Ca2Pd2Bi3 [C2/m] by r2SCAN+rVV10 → CIE L* 79, CIE a* 0.00, CIELAB yellow-blue coordinate b* 7, chroma in the CIE L*a*b* colour space 7
TcK2O2F4 [C2/m] by DFT (r2SCAN) → V/N 14.8 A^3/atom
TiBiTeO6 [P-31c] by DFT (r2SCAN) → rate of change of the band gap with pressure 0.7 meV/GPa, calculated band gap volume deformation potential -0.10 eV, calculated hydrostatic deformation potential of the lowest direct gap (dE/d ln V) 0.03 eV, slope of ln(magnetic moment) vs. ln(volume) 0.04, hydrostatic bulk modulus 132 GPa
Y2IrO6 [P21/c] by DFT (r2SCAN) → electron effective mass 3.20 mₑ
Y2ScRu [Pnma] by DFT (r2SCAN) → real part of the dielectric constant at a wavelength of 633 nm 3.1, imaginary part of the relative permittivity at 633 nm 20
ScAgTl2F6 [Fm-3m] by DFT (r2SCAN) → formation enthalpy -2.72 eV atom⁻¹
Hf3O3N2 [Cm] by r2SCAN shifted to the HSE06 gap → long-wavelength refractive index 2.19, high-frequency dielectric constant 4.81, real part of the complex refractive index at 589 nm 2.25, birefringence Δn at long wavelengths 0.146, optical birefringence at 589 nm 0.175, ν_d 28
Ir6CoCr [P4/mmm] by DFT (r2SCAN) → slope of ln(magnetic moment) vs. ln(volume) 1.94, hydrostatic bulk modulus 310 GPa